Formula, Case, Functional, Kinetic energy of the Cu along the normal (at 13.99 fs) [eV], Kinetic energy of the Cu along the normal (at 27.19 fs) [eV], Kinetic energy of the Cu along the normal (at 40.39 fs) [eV], Kinetic energy of the Cu along the normal (at 55.79 fs) [eV], Kinetic energy of the Cu along the normal (at 73.39 fs) [eV], Kinetic energy of the Cu along the normal (at 97.59 fs) [eV]
"copper (111) (clean starting surface, added hydrogen coverage 4.6 nm⁻²)", "recoil ejection of Cu from the surface, 0 K, 0.66 nm² cell, one trajectory: Cu kicked outward along the normal with 5.359 eV, 9 Cu-Cu and 2 Cu-H bonds to the surface, 0.91 Å below the topmost atom", r2SCAN molecular dynamics, 5.07, 4.64, 3.96, 2.97, 2.00, 0.95